Simulation summary

r²SCAN on a learned potential's geometries run on one sulfur atom introduced into the amorphous TaN structure, mean over cells (remark: a learned potential made the glass; too high, as those sites weren't relaxed in DFT) finished: median ΔE of the other sites relative to the lowest-energy site = 4.02 eV